Compound	Space group	Case	Method	Remark	EA [eV]
monoclinic ZrSnPtS6	Cm, No. 8	2D form, N = 2 layers	optB88-vdW	-	5.4
Rb5AgAs2	R-3m	(11-20) surface, 8.9 Å film	r2SCAN+rVV10+SOC	-	2.4
monoclinic Ga6Te4SeS	Cm, No. 8	2D form, 1 monolayer	r2SCAN+D3(BJ)	doubtful	3.6
triclinic CuC4NH3I	P-1, No. 2	2D form, N = 2 layers	DFT-LDA	-	3.8
RbLiBr2	P4/nmm	(100) surface, 10.0 Å film	PBEsol+D3(BJ)	-	2.1
trigonal SrRu2O6(11-20) surface	P-31m, No. 162	5.2 Å thick layer	HSE	-	5.0
perovskite YGaO3(0 0 1) surface	-	7.9 Å thick layer	HSE03+SOC	-	2.8
orthorhombic GaAlBAs3(1 0 0) surface	Imm2, No. 44	11.3 Å thick layer	HSE	-	4.5
ZrSn2S4Se2	C2/m	sheet, 2 layers	HISS	-	5.5
Cd2HgO3	R-3m	(11-20) surface, 5.1 Å film	r²SCAN	-	4.5
orthorhombic ordered LaP0.8As0.2(1 0 0) surface	Immm, No. 71	8.5 Å thick layer	r²SCAN	-	3.0
rhombohedral ordered Hf0.75Zr0.25S2	R-3m, No. 166	2D form, N = 2 layers	r2SCAN+rVV10	-	5.3
NbO2I	Pnma	sheet, 2 layers	HSE06+D3(BJ)	-	4.5
HgZn2S3	-	(11-20) slab, about 8 Å thick, orientation given in the ordered crystal's axes, with selenium in place of the outermost sulfur	r²SCAN	-	4.1
hexagonal ordered Ba0.5Ca0.5S(11-20) surface	P63/mmc, No. 194	4.2 Å thick layer	HSE	-	1.4
orthorhombic Sr3SSe2(0 1 0) surface	Immm, No. 71	9.2 Å thick layer	WC	-	1.7
ordered In0.5Ga0.5As	-	(110) slab, ≈8 Å thick, As → Sb substitution at the outermost As sites	r²SCAN	-	3.8
IrF3	R-3c	(11-20) surface, 7.4 Å film	HISS+SOC	-	5.4
hexagonal BaCuSb(11-20) surface	P63/mmc, No. 194	6.8 Å thick layer	N12-SX	-	2.5
trigonal HgAlSCl(11-20) surface	P3m1, No. 156	3.6 Å thick layer	HSE	-	2.6
monoclinic In5GaSb6(1 0 0) surface	C2, No. 5	6.8 Å thick layer	r²SCAN	-	4.3
orthorhombic Ba2HgSb2(1 0 0) surface	Cmc21, No. 36	9.7 Å thick layer	GGA-PBEsol	-	2.8
MgPSe3	R-3	sheet, 3 layers	optB86b-vdW	-	4.0
monoclinic ordered Sn0.5Ge0.25Si0.25(0 1 0) surface	P21/m, No. 11	4.3 Å film with H-terminated surfaces	r²SCAN	-	3.1